Simulation summary

Compound & Symmetry & Case & Functional & Remark & Tc 3d binding energy minus that of technetium substituting for silicon in charge state -1 [eV] & Final-state component of the Tc 3d CLS (vs. Tc_Si with q = -1) [eV] \\
\hline
diamond cubic Si & Fd-3m & interstitial Tc, charge +1, atom: Tc with 10 Si at 2.43 to 2.74 Å, part of the defect & r2SCAN ΔSCF & such values missed their lab check, which had only other elements; one k-point can split like atoms by about 0.3 eV; less sure, as charge may have moved towards the hole & 1.76 & -0.11 \\